Calculated properties

[r2SCAN+U] cubic AlSc4LiO8 [F-43m], treated as non-magnetic: calculated min. direct gap = 4.40 eV
[r²SCAN] orthorhombic Li2Si2O5 [Ccc2]: density = 2.45 g/cc, decomposition energy ΔE_d (compound minus competing phases) = -2 meV per atom, cohesive energy (E_coh) = 5.78 eV atom⁻¹; vs lab value: density 2.454 g/cm³ (orthorhombic)
[HSE06] orthorhombic Cr2Se2S [Pbcn]: calculated bandgap = 0.88 eV
[r²SCAN] rhombohedral Ru12Er2Sr3O36 [R-3m]: formation energy from the elements = -1.63 eV atom⁻¹
[r²SCAN] KIrO4 [I41/a]: maximum magnetic moment on an individual atom = 0.55 μB, magnetic polarization J = 0.00 T, E(lowest non-FM order) − E(FM) = -7.9 meV per magnetic atom
[HSE06 fit to orders, Monte Carlo] triclinic Tc3Cu2Sr3O10 [P1], transition: Néel: Néel temperature from HSE06 energy mapping = 798 K
[r²SCAN] trigonal RuTi2Si [P31m], treated as non-magnetic: density = 6.32 g/cc, cohesive energy (E_coh) = 5.84 eV atom⁻¹, DOS at the Fermi level = 0.338 per eV per atom
[r²SCAN] Ti2MoCr [Pmma]: magnetization M = 0.00 μB/atom